Simulation summary

When the oxygen vacancy with added fluorine near the interface between Si₄O₅N₂ and (001) silicon (1.5 Å from interface 1 on the amorphous Si₄O₅N₂ side) is calculated with DFT-HSE06 (remark: one site in one model; the passivant doesn't stay bonded at the defect; its rebonding leaves an atom further out short of a bond; not checked against measurements), the binding energy with respect to atomic F (positive = exothermic binding), q = 0 → 0 is 3.70 eV. We ran HISS on Sn_In with added F near the a-HfO₂/a-In₂O₃ interface (6.6 Å from interface 1 on the amorphous In₂O₃ side) (remark: one site in one model; the passivant doesn't stay bonded at the defect; includes a wider rearrangement of the stack; not checked against measurements) and found that its binding energy with respect to atomic F (positive = exothermic binding), q = +1 → +1 is 2.04 eV, its binding energy with respect to atomic F (positive = exothermic binding) at EF = EV of amorphous In₂O₃ is 4.92 eV and its dissociation energy for release of a free F atom, EF at midgap of a-In₂O₃ is 3.44 eV. When N_O with added F near the a-SiO₂/a-InGaZnO₄ interface (3.0 Å from interface 1 on the amorphous InGaZnO₄ side) is calculated with HISS (remark: one site in one model; its depth differs with its charge; not checked against measurements), the binding energy with respect to atomic F (positive = exothermic binding), q = -1 → -1 is 2.17 eV. When an N dangling bond (backed by three Ga) with added F near the interface of Al2SiO5 on GaN(0001) (1.2 Å into the GaN from interface 2, the N face, (000-1), of GaN against Al2SiO5) is calculated with DFT-HSE06 (remark: one site in one model; the site was built around H, so may be tight; a lower structure may be missing; the passivant doesn't stay bonded at the defect; the defect moves or rebonds away from this site; its depth differs with its charge; not checked against measurements), the binding energy with respect to atomic F (positive = exothermic binding), q = -1 → -1 is 3.40 eV, the binding energy with respect to free atomic fluorine for a mid-gap Fermi level in GaN (positive means favourable) is 3.35 eV and the energy cost of removing the bound F as a free atom with EF at the conduction band edge of GaN is 4.45 eV. We ran HISS on N_O with added F near the a-Al₂O₃/a-InGaZnO₄ interface (6.5 Å from interface 1 on the amorphous InGaZnO₄ side) (remark: one site in one model; includes a wider rearrangement of the stack; not checked against measurements) and found that its binding energy with respect to atomic F (positive = exothermic binding), q = +2 → +2 is 3.96 eV. We ran HISS on the F-decorated V_O near the interface between Al₂O₃ and GaN(0001) (4.8 Å into amorphous Al₂O₃ from interface 1 (Ga face, (0001), of GaN)) (remark: one site in one model; a lower state of another sort isn't counted; a lower structure may be missing; not checked against measurements) and found that its F binding energy Eb (free-atom reference, EF at the GaN VBM, positive = bound) is 4.55 eV and its binding energy with respect to free atomic fluorine for a mid-gap Fermi level in GaN (positive means favourable) is 6.58 eV. When V_O–F complex near the a-HfO₂/a-Al₂O₃ interface (0.1 Å from interface 1 on the amorphous Al₂O₃ side) is calculated with DFT-r2SCAN (remark: one site in one model; includes a wider rearrangement of the stack; not checked against measurements), the Eb(F) at EF = EC of a-HfO₂ (vs. free F atom, Eb > 0 means bound) is 5.77 eV. When a nitrogen dangling bond with three Ga neighbours plus an added F atom, near the interface of Si₃N₄ grown on the polar faces of GaN (distance from interface 2 1.1 Å, within GaN, (0001̄) N-face in contact with Si₃N₄) is calculated with HISS (remark: one site in one model; the site was built around H, so may be tight; a lower structure may be missing; not checked against measurements), the binding energy with respect to atomic F (positive = exothermic binding), q = 0 → 0 is 2.43 eV and the F binding energy Eb (free-atom reference, EF at the GaN VBM, positive = bound) is 2.43 eV.